With PBEsol ΔSCF on r2SCAN+rVV10 geometries, we obtain for a C atom (bonded to 2 H, C and N; one of 2 alike) of intact adsorbed trimethyl(pyrrolidino)silane on amorphous SiO2 after drying, with 1.4 free OH/nm² and exposed, strained Si centers (coverage 0.69 per nm²) (remark: its lab check passed, but had no case like this; one small patch, and a learned potential made the glass; the surface is metastable, as it has a lower form) a core-level C 1s binding energy (from the vacuum level of the adsorbate-free surface, calibrated to one measured line) of 291.78 eV.